## Mg4Zn in I4/m
DFT-r2SCAN results
resistivity times mean free path along worst axis: 11.5 ×10⁻¹⁶ Ω m²

## NiPtGeO6 in P-31c
r²SCAN+U results
resistivity times mean free path along worst axis: 48.8 ×10⁻¹⁶ Ω m²
spin polarisation of current: -100 %

## Zr2Pd2Zn3 in C2/m
DFT-r2SCAN results
resistivity times mean free path along worst axis: 19.0 ×10⁻¹⁶ Ω m²

## BaPd3Al5 in Cmcm
DFT-r2SCAN results
resistivity times mean free path along worst axis: 37.9 ×10⁻¹⁶ Ω m²

## Sc4Mo2Si3C3 in C2/c
DFT-r2SCAN results
resistivity times mean free path along worst axis: 49.0 ×10⁻¹⁶ Ω m²

## BaIrP in Cmce
DFT-r2SCAN results
resistivity times mean free path along worst axis: 79.5 ×10⁻¹⁶ Ω m²

## Zr4AlAs in P4/mcc
DFT-r2SCAN results
resistivity times mean free path along worst axis: 24.0 ×10⁻¹⁶ Ω m²

## AuZn2Sn in Cm
DFT-r2SCAN results
resistivity times mean free path along worst axis: 13.2 ×10⁻¹⁶ Ω m²

## Ta2Pt9Al in P4/mmm
DFT-r2SCAN results
resistivity times mean free path along worst axis: 43.9 ×10⁻¹⁶ Ω m²

## La3Sc2Ge3 in P63/mcm
DFT-r2SCAN results
resistivity times mean free path along worst axis: 46.1 ×10⁻¹⁶ Ω m²
spin polarisation of current: 18 %

## Ca2Zn3Al in Cm
DFT-r2SCAN results
resistivity times mean free path along worst axis: 29.1 ×10⁻¹⁶ Ω m²

## Mg3Pt12Sb in P4/mmm
DFT-r2SCAN results
resistivity times mean free path along worst axis: 20.2 ×10⁻¹⁶ Ω m²

## Zr3Ni2RhZn3 in P-62m
DFT-r2SCAN results
resistivity times mean free path along worst axis: 16.2 ×10⁻¹⁶ Ω m²

## La4IrPSe2 in P2/m
r²SCAN+rVV10 results
resistivity times mean free path along worst axis: 37.1 ×10⁻¹⁶ Ω m²

## AuF5 in C2/c
r²SCAN+rVV10 results
resistivity times mean free path along worst axis: 85.6 ×10⁻¹⁶ Ω m²
spin polarisation of current: 22 %

## Ta2Nb3Ru in Cmmm
DFT-r2SCAN results
resistivity times mean free path along worst axis: 11.2 ×10⁻¹⁶ Ω m²